DFT results

compound; symmetry; system; theory; result
monoclinic Ti8PdSi2Sb4; C2, #5; neutral Pd-on-Si antisite defect (Pd_Si), 30-atom simulation cell; HSE12s; DOS near EF (about ±0.4 eV) 0.631 states/eV per atom
Zr6NbRh5; C2/m; Mn substituting for Zr (next to 2 Nb and 6 Rh), 1 in 12; HSE06; "DOS near EF (about ±0.4 eV) 0.492 states/eV per atom; spin polarization P close to the Fermi level 11.95 %; total spin magnetic moment of the cell 5.179 μB; maximum local spin moment 4.414 μB"
tetragonal Ti2MnIr2NiAl2; P-4m2, #115; neutral vacant Ir site (Va_Ir) (site 1 of 2), 32-atom simulation cell; HSE06; DOS near EF (about ±0.4 eV) 0.278 states/eV per atom
monoclinic CuPdAu10; C2/m, #12; -; mBEEF; DOS near EF (about ±0.4 eV) 0.313 states/eV per atom